Calculated properties

reaction H2O* + O* → 2 OH* on Al/Rh-terminated RhAl(110) precovered with 8.9 O per nm², 1.01 nm² of surface per periodic cell | rev-vdW-DF2 (remark: the surface itself rearranges; the layer rearranges into a higher form than its reference, and a lower one may exist; may include a further rebuilding of the surface) | O-H distance in the transition state (breaking bond) 1.25 Å | H-O distance in the transition state (forming bond) 1.24 Å | magnitude of the transition state's imaginary frequency (rigid slab) 732 cm-1 | net Bader charge on the adsorbate in the transition state -1.60 e | zero-point correction to the forward barrier -0.15 eV
*H2O → *OH + *H on C2H5*-precovered Ru(10-15), 5.9 C2H5* nm⁻², 1.35 nm² of surface per periodic cell | rev-vdW-DF2 (remark: the layer has a lower arrangement that the search missed; the search may have missed a lower arrangement of the layer) | O-H distance in the transition state (breaking bond) 1.33 Å | magnitude of the transition state's imaginary frequency (rigid slab) 1199 cm-1 | net Bader charge on the adsorbate in the transition state -0.30 e | zero-point correction to the forward barrier -0.18 eV